{"formula": "reduced-density amorphous InGaZnO4 (ρ = 5.53 g cm⁻³)", "case": "In atom (with a share of the trapped electrons; neighbours O at 2.21, 2.25, 2.30, 2.39 and 2.42 Å; nearest metal In at 2.87 Å; 2.76 Å from the defect) at interstitial H (charge -1; as a hydroxyl; nearest metals Ga at 2.3 Å, Zn at 2.6 Å, In at 2.8 Å, In at 2.8 Å and Zn at 2.9 Å)", "xc": "DFT (r2SCAN)", "remark": "such values missed their lab check, which had only other elements; a learned potential made the glass; it may ionize in a larger cell; metals trap two of the electrons, and in HSE06 such forms are almost never as stable as charge +1; includes a lasting rearrangement of the glass", "C_Q(¹¹⁵In) [MHz]": -203, "quadrupolar asymmetry parameter ηQ": 0.41}
{"formula": "In-Ga-O in the amorphous phase (In:Ga at. ratio 3:1)", "case": "In atom (bonded to 5 O; to 6 O without the defect; 2.57 Å from the defect) at an O vacancy (charge +2; the missing O was bonded to 4 In; nearest metals In at 2.4 Å, In at 2.5 Å, In at 2.6 Å, In at 3.1 Å and In at 3.2 Å)", "xc": "DFT (r2SCAN)", "remark": "such values missed their lab check, which had only other elements; a learned potential made the glass; includes a lasting rearrangement of the glass", "C_Q(¹¹⁵In) [MHz]": -198, "quadrupolar asymmetry parameter ηQ": 0.65}
{"formula": "In2O3 (amorphous)", "case": "In atom (bonded to 6 O; 3.79 Å from the defect) at an O vacancy holding two H (charge 0; as two H on metals; the missing O was bonded to 4 In; nearest metals In at 2.0 Å, In at 2.2 Å, In at 2.3 Å, In at 2.6 Å and In at 3.7 Å)", "xc": "HSE06 on r2SCAN geometries", "remark": "such values missed their lab check, which had only other elements; a learned potential made the glass", "C_Q(¹¹⁵In) [MHz]": 192}
{"formula": "In-Zn-O in the amorphous phase (In:Zn at. ratio 5:1)", "case": "In atom (bonded to 5 O and 1 H; to 6 O without the defect; 1.87 Å from the defect) at an O vacancy holding two H (charge 0; as two H on metals; the missing O was bonded to 4 In and 1 Zn; nearest metals Zn at 1.7 Å, In at 2.4 Å, In at 2.6 Å, In at 2.7 Å and In at 2.7 Å)", "xc": "DFT (r2SCAN)", "remark": "such values missed their lab check, which had only other elements; a learned potential made the glass", "C_Q(¹¹⁵In) [MHz]": 262, "quadrupolar asymmetry parameter ηQ": 0.78}
{"formula": "amorphous In-Ga-Zn-O (In:Ga:Zn = 2:1:1)", "case": "In atom (bonded to 6 O; 3.95 Å from the defect) at an O vacancy holding one H (charge -1; as H on metal; the missing O was bonded to 2 In and 1 Ga; nearest metals Ga at 1.5 Å, In at 1.7 Å, In at 2.3 Å, Ga at 3.8 Å and In at 3.9 Å)", "xc": "HSE06 on r2SCAN geometries", "remark": "such values missed their lab check, which had only other elements; a learned potential made the glass; metals trap two of the electrons, and in HSE06 such forms are almost never as stable as charge +1", "C_Q(¹¹⁵In) [MHz]": 113}
{"formula": "amorphous In-Ga-Zn-O (In:Ga:Zn = 10:1:1)", "case": "In atom (neighbours O at 2.14, 2.19, 2.19, 2.21 and 2.28 Å; H at 1.82 Å; nearest metal Ga at 3.12 Å; 1.82 Å from the defect) at interstitial H (charge -1; as H on metal; nearest metals In at 1.8 Å, In at 2.1 Å, In at 2.9 Å, In at 2.9 Å and In at 3.2 Å)", "xc": "HSE06 on r2SCAN geometries", "remark": "such values missed their lab check, which had only other elements; a learned potential made the glass; usually not the lowest form at this charge", "C_Q(¹¹⁵In) [MHz]": -253, "quadrupolar asymmetry parameter ηQ": 0.46}
{"formula": "amorphous In-Ga-Zn-O (In:Ga:Zn = 1:2:1)", "case": "In atom (bonded to 5 O; 3.91 Å from the defect) at an O vacancy holding one H (charge -1; as H on metal; the missing O was bonded to 1 In and 2 Ga; nearest metals In at 1.6 Å, Ga at 1.7 Å, Ga at 2.0 Å, Zn at 3.4 Å and In at 3.8 Å)", "xc": "HSE06 on r2SCAN geometries", "remark": "such values missed their lab check, which had only other elements; a learned potential made the glass; metals trap two of the electrons, and in HSE06 such forms are almost never as stable as charge +1", "C_Q(¹¹⁵In) [MHz]": -296}
{"formula": "amorphous In-Ga-Zn oxide (In:Ga:Zn = 4:1:1)", "case": "In atom (bonded to 5 O; 3.18 Å from the defect) at interstitial H (charge -1; as a hydroxyl; nearest metals Ga at 2.5 Å, In at 2.6 Å, In at 2.7 Å, Ga at 2.8 Å and In at 3.1 Å)", "xc": "DFT (r2SCAN)", "remark": "such values missed their lab check, which had only other elements; a learned potential made the glass; metals trap two of the electrons, and in HSE06 such forms are almost never as stable as charge +1; includes a lasting rearrangement of the glass", "C_Q(¹¹⁵In) [MHz]": 302, "quadrupolar asymmetry parameter ηQ": 0.49}